Computed values

Q: What does HSE give for the (010) surface of IrSbS (space group Pca21) (18.1 Å film)?
A: The ⟨dNN⟩ is 2.408 Å, the height difference between the highest and lowest nuclei in the film is 16.50 Å and the minimum atomic pair distance r_min is 2.238 Å.

Q: What does r²SCAN give for a (10-10)-oriented surface of hexagonal GaAgSc (space group P-62m) (19.2 Å thick layer)?
A: The ⟨dNN⟩ is 2.745 Å, the height difference between the highest and lowest nuclei in the film is 17.67 Å and the minimum atomic pair distance r_min is 2.661 Å.

Task: estimate the r²SCAN result for a (010)-oriented surface of orthorhombic In₃Rh₂Ir (space group Cmmm) (6.6 Å thick layer).
Answer: ⟨dNN⟩ 2.738 Å, height difference between the highest and lowest nuclei in the film 4.766 Å and minimum atomic pair distance r_min 2.681 Å

Q: What does r²SCAN give for the (110) surface of Pt4AuCu (space group P4/mmm) (7.8 Å film)?
A: The ⟨dNN⟩ is 2.681 Å, the height difference between the highest and lowest nuclei in the film is 6.240 Å and the minimum atomic pair distance r_min is 2.587 Å.

Task: estimate the r²SCAN result for a (11-20)-oriented surface of trigonal AgCo (space group P3m1) (5.4 Å thick layer).
Answer: ⟨dNN⟩ 2.481 Å, height difference between the highest and lowest nuclei in the film 4.338 Å and minimum atomic pair distance r_min 2.269 Å

Q: What does GGA-PBEsol give for a (11-20)-oriented surface of hexagonal VS (space group P-6m2) (10.9 Å thick layer)?
A: The ⟨dNN⟩ is 2.331 Å, the height difference between the highest and lowest nuclei in the film is 9.691 Å and the minimum atomic pair distance r_min is 2.292 Å.

Task: estimate the HSE result for a (100)-oriented surface of tetragonal Zn₅SeTe₄ (space group I-4m2) (8.5 Å thick layer).
Answer: ⟨dNN⟩ 2.557 Å, height difference between the highest and lowest nuclei in the film 7.096 Å and minimum atomic pair distance r_min 2.414 Å

Q: What does r²SCAN give for a (001)-oriented surface of monoclinic Ni₂HfTe₃ (space group C2/m) (7.1 Å thick layer)?
A: The ⟨dNN⟩ is 2.464 Å, the height difference between the highest and lowest nuclei in the film is 5.227 Å and the minimum atomic pair distance r_min is 2.431 Å.

Task: estimate the r²SCAN result for the (001) surface of Mg8PdAu2 (space group Immm) (12.5 Å film).
Answer: ⟨dNN⟩ 2.761 Å, height difference between the highest and lowest nuclei in the film 10.62 Å and minimum atomic pair distance r_min 2.647 Å

Task: estimate the r²SCAN result for a (100)-oriented surface of monoclinic Pt₅Rh₂Mo₂ (space group C2/m) (16.5 Å thick layer).
Answer: ⟨dNN⟩ 2.677 Å, height difference between the highest and lowest nuclei in the film 15.02 Å and minimum atomic pair distance r_min 2.589 Å

Task: estimate the GGA-PBEsol result for the (010) surface of KCN (space group Cc) (8.7 Å film).
Answer: ⟨dNN⟩ 1.703 Å, height difference between the highest and lowest nuclei in the film 6.680 Å and minimum atomic pair distance r_min 1.174 Å

Q: What does HSE give for a (100)-oriented surface of monoclinic Cd₂Cu₂Ba₂S₅ (space group C2/m) (13.2 Å thick layer)?
A: The ⟨dNN⟩ is 2.528 Å, the height difference between the highest and lowest nuclei in the film is 11.12 Å and the minimum atomic pair distance r_min is 2.293 Å.

Q: What does r²SCAN give for a (110)-oriented surface of tetragonal W₄Ti (space group I4/m) (10.0 Å thick layer)?
A: The ⟨dNN⟩ is 2.625 Å, the height difference between the highest and lowest nuclei in the film is 8.668 Å and the minimum atomic pair distance r_min is 2.530 Å.

Task: estimate the GGA-PBEsol result for a (100)-oriented surface of tetragonal Ir₄In₂EuGe₄ (space group I-42m) (10.4 Å thick layer).
Answer: ⟨dNN⟩ 2.521 Å, height difference between the highest and lowest nuclei in the film 9.520 Å and minimum atomic pair distance r_min 2.356 Å

Q: What does GGA-PBEsol give for a (100)-oriented surface of monoclinic InPS₂Se₂ (space group C2) (8.8 Å thick layer)?
A: The ⟨dNN⟩ is 2.181 Å, the height difference between the highest and lowest nuclei in the film is 8.516 Å and the minimum atomic pair distance r_min is 2.043 Å.

Q: What does HSE give for a (010)-oriented surface of monoclinic ZnBe₂Te₃ (space group Cc) (6.1 Å thick layer)?
A: The ⟨dNN⟩ is 2.415 Å, the height difference between the highest and lowest nuclei in the film is 4.282 Å and the minimum atomic pair distance r_min is 2.355 Å.

Task: estimate the HSE result for a (100)-oriented surface of monoclinic SnTi₂Ca₂O₈ (space group C2/m) (10.4 Å thick layer).
Answer: ⟨dNN⟩ 1.997 Å, height difference between the highest and lowest nuclei in the film 9.143 Å and minimum atomic pair distance r_min 1.904 Å

Task: estimate the r²SCAN result for a (110)-oriented surface of tetragonal RhTaZr₂ (space group P4/mmm) (7.0 Å thick layer).
Answer: ⟨dNN⟩ 2.777 Å, height difference between the highest and lowest nuclei in the film 4.763 Å and minimum atomic pair distance r_min 2.648 Å

Task: estimate the HSE result for the (010) surface of CdZnSeTe (space group Cc) (4.3 Å film).
Answer: ⟨dNN⟩ 2.501 Å, height difference between the highest and lowest nuclei in the film 3.071 Å and minimum atomic pair distance r_min 2.387 Å

Task: estimate the r²SCAN result for a (100)-oriented surface of tetragonal Pd₃Pt₄Ir (space group I4/mmm) (5.8 Å thick layer).
Answer: ⟨dNN⟩ 2.704 Å, height difference between the highest and lowest nuclei in the film 4.034 Å and minimum atomic pair distance r_min 2.664 Å

Q: What does r²SCAN give for a (11-20)-oriented surface of rhombohedral Al₂Ga₂N₃P (space group R3m) (8.2 Å thick layer)?
A: The ⟨dNN⟩ is 1.929 Å, the height difference between the highest and lowest nuclei in the film is 8.129 Å and the minimum atomic pair distance r_min is 1.801 Å.

Task: estimate the r²SCAN result for a (11-20)-oriented surface of trigonal Al₆Cu₂AgNi (space group P3m1) (8.3 Å thick layer).
Answer: ⟨dNN⟩ 2.446 Å, height difference between the highest and lowest nuclei in the film 6.504 Å and minimum atomic pair distance r_min 2.321 Å

Q: What does r²SCAN give for the (110) surface of Ir3CuAl4 (space group P4/mmm) (6.3 Å film)?
A: The ⟨dNN⟩ is 2.543 Å, the height difference between the highest and lowest nuclei in the film is 4.430 Å and the minimum atomic pair distance r_min is 2.506 Å.

Q: What does r²SCAN give for a (11-20)-oriented surface of hexagonal CuBaSi (space group P-6m2) (12.3 Å thick layer)?
A: The ⟨dNN⟩ is 2.666 Å, the height difference between the highest and lowest nuclei in the film is 10.80 Å and the minimum atomic pair distance r_min is 2.279 Å.

Task: estimate the HSE result for the (010) surface of LaBiO2Se (space group P21/m) (8.1 Å film).
Answer: ⟨dNN⟩ 2.363 Å, height difference between the highest and lowest nuclei in the film 6.096 Å and minimum atomic pair distance r_min 2.111 Å

Task: estimate the r²SCAN result for a (11-20)-oriented surface of hexagonal NbTa₃C₂N₂ (space group P-6m2) (7.4 Å thick layer).
Answer: ⟨dNN⟩ 2.123 Å, height difference between the highest and lowest nuclei in the film 5.975 Å and minimum atomic pair distance r_min 2.023 Å

Task: estimate the GGA-PBEsol result for a (110)-oriented film of RuY₂Ca (about 10 Å thick, orientation given in the ordered crystal's axes, with strontium in place of the outermost calcium).
Answer: ⟨dNN⟩ 3.014 Å, thickness between the outermost atoms 8.666 Å and first-neighbor distance from a substitutional site to the film's host atoms 3.785 Å

Q: What does GGA-PBEsol give for the (100) surface of InGa3AlP5 (space group Imm2) (3.9 Å film)?
A: The ⟨dNN⟩ is 2.309 Å, the height difference between the highest and lowest nuclei in the film is 3.716 Å and the minimum atomic pair distance r_min is 2.281 Å.

Task: estimate the HSE result for a (010)-oriented surface of orthorhombic Al₂InAsSb₂ (space group Imm2) (12.9 Å thick layer).
Answer: ⟨dNN⟩ 2.556 Å, height difference between the highest and lowest nuclei in the film 11.49 Å and minimum atomic pair distance r_min 2.435 Å

Q: What does r²SCAN give for the (100) surface of SrCuGaN (space group P4/nmm) (15.0 Å film)?
A: The ⟨dNN⟩ is 2.153 Å, the height difference between the highest and lowest nuclei in the film is 13.38 Å and the minimum atomic pair distance r_min is 1.785 Å.

Q: What does r²SCAN give for a (001)-oriented surface of tetragonal TiScSi (space group P4/nmm) (21.5 Å thick layer)?
A: The ⟨dNN⟩ is 2.732 Å, the height difference between the highest and lowest nuclei in the film is 19.27 Å and the minimum atomic pair distance r_min is 2.683 Å.

Q: What does GGA-PBEsol give for a (11-20)-oriented surface of rhombohedral Ni₂PdPt (space group R-3m) (8.0 Å thick layer)?
A: The ⟨dNN⟩ is 2.497 Å, the height difference between the highest and lowest nuclei in the film is 6.698 Å and the minimum atomic pair distance r_min is 2.425 Å.